DFT results

HSE06 predicts that an I substitutional on S in dihafnium sulfide (Hf$_{2}$S) (No. 194) (1 in 8) has a DOS within ~0.4 eV of E$_{F}$ of 0.385 states/eV per atom.

MACE-MPA-0+D3(BJ) (machine-learned potential) gives GaSiO$_{3}$ (No. 162) a G$_{VRH}$ of 65.25 GPa, a Hill-averaged Young's modulus of 170.3 GPa, an elastic modulus C$_{11}$ of 333.2 GPa, an elastic modulus C$_{12}$ of 109.0 GPa, an elastic modulus C$_{13}$ of 63.41 GPa and an elastic modulus C$_{33}$ of 214.7 GPa.

HSE06 predicts that the (110) surface of BeZnTe2 (I-42d) (4.1 Å film) has a CBM depth below vacuum of 2.62 eV.

PBEsol gives CoNi$_{2}$Te$_{2}$ (No. 72) a minimum optical phonon frequency ω$_{min}$ at the Γ point (imaginary modes negative) of 16.51 1/cm.